Calculated properties

[r²SCAN+rVV10] cubic Pd3Sn (100) on a cubic KF (100) substrate (remark: this method failed a lab check: work of separation): work of separation = 0.444 J/m²
[r²SCAN+rVV10] TiSi2 (010) [Cmcm] on a cubic Au (111) substrate: work of separation = 2.72 J/m², shortest distance across = 2.69 Å, contact potential = -1.21 eV
[r²SCAN+rVV10] hexagonal Ru (10-11) on an orthorhombic NiSi (111) substrate, fit 2: work of separation = 4.95 J/m², shortest distance across = 2.31 Å, contact potential = 0.251 eV
[r²SCAN+rVV10] Cmcm YBO3(100) on Fm-3m PbSe(100): work of separation = 0.778 J/m², shortest distance across = 2.54 Å, interface dipole = -0.555 eV